DFT results

| crystal | symmetry | system | functional | remark | result |
|---|---|---|---|---|---|
| 2H-CuInO2 | - | (0001) in-plane biaxial strain of +1.2% | DFT (PBE) | - | strain normal to the (0001) plane -0.733 % |
| AlAs6In5 | Cm | uniaxial strain ε = -1% along [010] | MACE-MPA-0 (machine-learned potential) | - | energy relative to the unstrained cell 0.566 meV/atom; uniaxial stress, positive in tension -0.638 GPa |
| NiSi | P63/mmc | from an initial WZ structure | DFT (PBE) | doubtful: it includes the strain energy of another functional's geometry | energy relative to the P213 structure 376.0 meV/atom |
| NaO | P-62m | (11-20) in-plane biaxial strain of -2.4% | PBE0@PBE | - | calculated band gap 4.69 eV |
| NbP | F-43m | - | DFT (PBEsol) | - | density of states within about 0.2 eV of the Fermi level 1.010 states/eV per atom; mean Fermi velocity 3.024 10⁵ m/s; energy relative to the I41md structure 1083 meV/atom |
| Au2Ba | P6/mmm | - | SCAN | doubtful | density of states within about 0.2 eV of the Fermi level 0.278 states/eV per atom |
| B2LiZn | P-6m2 | under 6 GPa | WC | - | calculated band gap 0.00 eV |
| wurtzite CdTe | P63mc | - | DFT (PBEsol) | - | lowest optical phonon at the zone centre (negative if imaginary) 27.47 cm⁻¹ |